Formula & System & Theory & Remark & Result \\
\hline
amorphous hydrogenated silicon with 10 at.% hydrogen content (simulated as H$_{12}$Si$_{108}$) & reaction Si-H + H2 → Si-H + H2 of one molecule with one Si-H bond, at one 1.5 Å bond picked for a low product, with the attacked Si bonded to 1 H and 3 Si, and the leaving H to 1 Si & r²SCAN+rVV10 & a learned potential made the glass & computed electronic gap of the cell at k = 0 before the gas molecule enters 1.26 eV; computed Γ-point band gap of the supercell in the pre-reaction complex 1.26 eV; computed E$_g$ (Γ point, TS) 1.14 eV; computed zone-center band gap of the reacted supercell 1.26 eV \\
a-SiBCN (8 at.% H, Si$_{28}$B$_{24}$N$_{54}$C$_8$H$_{10}$ supercell) & reaction Si-N + HF → Si-F + H-N of one molecule with one Si-N bond, at one 1.86 Å bond picked for a low transition state, with the attacked Si bonded to 3 N and 1 C, and the leaving N to 3 Si at angles of 107° and 119° to the bond & PBE0-D3(BJ) on r²SCAN+rVV10 geometries & the glass is a bond-switching model; this glass's gap and easiest reactions may be those of defects & computed electronic gap of the cell at k = 0 before the gas molecule enters 4.30 eV; computed Γ-point band gap of the supercell in the pre-reaction complex 4.35 eV \\
methyl-terminated OSG (SiCOH) with Me/Si ≈ 0.67 (Si$_{27}$C$_{18}$O$_{45}$H$_{54}$ cell) & reaction Si-CH3 + HF → Si-F + CH4 of one molecule with one Si-CH3 bond, at one 1.84 Å bond picked as typical, with the attacked Si bonded to 3 O and 1 C, and the leaving C to 3 H and 1 Si at angles of 110°, 111° and 111° to the bond & PBE0-D3(BJ) on r²SCAN+rVV10 geometries & the glass is a bond-switching model & computed electronic gap of the cell at k = 0 before the gas molecule enters 7.88 eV; computed Γ-point band gap of the supercell in the pre-reaction complex 8.05 eV; computed E$_g$ (Γ point, TS) 7.74 eV; computed zone-center band gap of the reacted supercell 8.01 eV \\
HfO$_2$ glass & reaction Hf-O + H2O → Hf-OH + H-O of one molecule with one Hf-O bond, at one 1.92 Å bond picked for a low transition state and for a low product, with the attacked Hf bonded to 7 O, and the leaving O to 2 Hf at an angle of 113° to the bond & PBE0-D3(BJ) on r²SCAN+rVV10 geometries & a learned potential made the glass & computed electronic gap of the cell at k = 0 before the gas molecule enters 6.44 eV; computed Γ-point band gap of the supercell in the pre-reaction complex 6.50 eV \\
Al$_2$SiO$_5$ glass & reaction Si-O + H2O → Si-OH + H-O of one molecule with one Si-O bond, at one 1.57 Å bond picked for a low transition state, with the attacked Si bonded to 4 O, and the leaving O to 1 Si and 1 Al at an angle of 147° to the bond & r²SCAN+rVV10 & a learned potential made the glass; the attacked bond doesn't fully break & computed E$_g$ (Γ point, TS) 4.11 eV; computed zone-center band gap of the reacted supercell 4.22 eV \\
MgSiO$_3$ glass & reaction Si-O + HF → Si-F + H-O of one molecule with one Si-O bond, at one 1.62 Å bond picked as typical, with the attacked Si bonded to 4 O, and the leaving O to 1 Si and 2 Mg at angles of 98° and 130° to the bond & PBE0-D3(BJ) on r²SCAN+rVV10 geometries & a learned potential made the glass & computed electronic gap of the cell at k = 0 before the gas molecule enters 6.43 eV; computed Γ-point band gap of the supercell in the pre-reaction complex 6.50 eV; computed zone-center band gap of the reacted supercell 6.35 eV \\
a-SiCN:H (39 at.% H, Si$_{36}$N$_{22}$C$_{28}$H$_{54}$) & reaction Si-CH3 + CH3OH → Si-OCH3 + CH4 of one molecule with one Si-CH3 bond, at one 1.87 Å bond picked as typical, with the attacked Si bonded to 1 N and 3 C, and the leaving C to 3 H and 1 Si at angles of 111°, 111° and 112° to the bond & r²SCAN+rVV10 & the glass is a bond-switching model & computed electronic gap of the cell at k = 0 before the gas molecule enters 3.81 eV; computed Γ-point band gap of the supercell in the pre-reaction complex 3.81 eV; computed E$_g$ (Γ point, TS) 3.81 eV; computed zone-center band gap of the reacted supercell 3.81 eV \\
Hf$_2$Si$_2$O$_5$N$_2$ glass & reaction Hf-N + HF → Hf-F + H-N of one molecule with one Hf-N bond, at one 2.33 Å bond picked for a low transition state, with the attacked Hf bonded to 3 N and 2 O, and the leaving N to 2 Si and 2 Hf at angles of 85°, 87° and 141° to the bond & PBE0-D3(BJ) on r²SCAN+rVV10 geometries & a learned potential made the glass; the molecule falls apart with no barrier; the attacked bond doesn't fully break & computed zone-center band gap of the reacted supercell 4.78 eV \\
phosphosilicate glass (P/Si molar ratio 0.125, simulated as Si$_{32}$P$_4$O$_{74}$) & reaction Si-O + NH3 → Si-NH2 + H-O of one molecule with one Si-O bond, at one 1.65 Å bond picked for a low transition state, with the attacked Si bonded to 4 O, and the leaving O to 1 P and 1 Si at an angle of 153° to the bond & PBE0-D3(BJ) on r²SCAN+rVV10 geometries & the glass is a bond-switching model; the highest of 2 saddles & computed E$_g$ (Γ point, TS) 6.64 eV \\
amorphous Si4O5N2 & reaction Si-N + H2O → Si-OH + H-N of one molecule with one Si-N bond, at one 1.84 Å bond picked for a low transition state and for a low product, with the attacked Si bonded to 3 O and 1 N, and the leaving N to 3 Si at angles of 110° and 142° to the bond & PBE0-D3(BJ) on r²SCAN+rVV10 geometries & a learned potential made the glass & computed electronic gap of the cell at k = 0 before the gas molecule enters 6.07 eV; computed Γ-point band gap of the supercell in the pre-reaction complex 6.25 eV; computed E$_g$ (Γ point, TS) 6.16 eV; computed zone-center band gap of the reacted supercell 6.42 eV \\
AlN glass & reaction Al-N + NH3 → Al-NH2 + H-N of one molecule with one Al-N bond, at one 1.86 Å bond picked for a low transition state, with the attacked Al bonded to 4 N, and the leaving N to 4 Al at angles of 86°, 107° and 162° to the bond & PBE0-D3(BJ) on r²SCAN+rVV10 geometries & a learned potential made the glass; the attacked bond doesn't fully break & computed E$_g$ (Γ point, TS) 4.34 eV; computed zone-center band gap of the reacted supercell 4.32 eV \\
F-doped silicon oxide (SiOF) with 7 at.% F (amorphous Si$_{36}$F$_8$O$_{68}$ model) & reaction Si-F + HBr → Si-Br + HF of one molecule with one Si-F bond, at one 1.57 Å bond picked as typical, with the attacked Si bonded to 1 F and 3 O, and the leaving F to 1 Si & PBE0-D3(BJ) on r²SCAN+rVV10 geometries & the glass is a bond-switching model & computed electronic gap of the cell at k = 0 before the gas molecule enters 8.45 eV; computed Γ-point band gap of the supercell in the pre-reaction complex 7.14 eV; computed E$_g$ (Γ point, TS) 7.42 eV; computed zone-center band gap of the reacted supercell 7.42 eV \\